Simulation summary

Ba₂SrWO₆ (C2/m) by r2SCAN+rVV10 => net magnetic moment μ 0.0 μ_B/atom
LiGa2IBr6 (P1) by r2SCAN+rVV10 => net magnetic moment μ 0.0 μ_B/atom
KMn2AsS (Cmmm) by DFT (r2SCAN) => net magnetic moment μ 0.0 μ_B/atom
Pb2Fe2O5 (I4/mmm) by r2SCAN+U => net magnetic moment μ 0.0 μ_B/atom
MnBi (P4/mmm) by DFT (r2SCAN) => net magnetic moment μ 0.0 μ_B/atom; vs expt.: MnBi (NiAs type, low-temperature phase, P63/mmc): saturation moment per atom 1.92 μB
Cs₅GdO₃Te (Cm) by DFT (PBE) => net magnetic moment μ 0.7 μ_B/atom
RbCr(C2O4)2·2H2O (C2/m) by r2SCAN+U (remark: the magnetic order is undecided) => net magnetic moment μ 0.1 μ_B/atom
VFe (Pm-3m) by DFT (PBE) => net magnetic moment μ 0.4 μ_B/atom; vs expt.: saturation moment per atom 0.49 μB (CuZn type, 0 K, ordered state)
Cs₄MgCr₃Br₁₂ (Im-3) by DFT (r2SCAN) => net magnetic moment μ 0.6 μ_B/atom
Cs₂AcSe₂ (R-3m) by r2SCAN+rVV10 => net magnetic moment μ 0.0 μ_B/atom
NaFeW₂O₈ (P2/c) by r2SCAN+U => net magnetic moment μ 0.0 μ_B/atom
NaSrSb (P4/nmm) by DFT (r2SCAN) => net magnetic moment μ 0.0 μ_B/atom
NbSeI (F-43m) by optB86b-vdW (remark: the magnetic order is undecided) => net magnetic moment μ 0.2 μ_B/atom
Li₄Ba₃Sb₄ (Immm) by r2SCAN+rVV10 => net magnetic moment μ 0.0 μ_B/atom
La₂SbO₂ (I4/mmm) by DFT (PBE) => net magnetic moment μ 0.0 μ_B/atom
CsCu₂NbSe₄ (Ama2) by r2SCAN+rVV10 => net magnetic moment μ 0.0 μ_B/atom
Li₃BiF₆ (Cc) by DFT (r2SCAN) => net magnetic moment μ 0.0 μ_B/atom
Ba₂RuO₃(BO₃) (P6₃mc) by DFT (r2SCAN) => net magnetic moment μ 0.0 μ_B/atom
MnPtReO₇ (C2/m) by DFT (r2SCAN) => net magnetic moment μ 0.0 μ_B/atom
ZrNiCu₄ (F-43m) by DFT (r2SCAN) => net magnetic moment μ 0.0 μ_B/atom
RbTl₄Cl₅ (R-3m) by r2SCAN+rVV10 => net magnetic moment μ 0.0 μ_B/atom
TaMoTe₂Se₂ (P-6m2) by r2SCAN+rVV10 => net magnetic moment μ 0.1 μ_B/atom
LaMnSn₂ (P4/nmm) by DFT (r2SCAN) => net magnetic moment μ 0.0 μ_B/atom
FeNi₃Be₄ (P4/mmm) by DFT (r2SCAN) => net magnetic moment μ 0.3 μ_B/atom